Calculated properties

DFT (LDA) gives SrPbAlTaO6 [F-43m] (remark: doubtful: it includes the strain energy of another functional's geometry) a formation energy referenced to the Fm-3m phases of Sr2AlTaO6 and Pb2AlTaO6 of -0.178 meV/atom.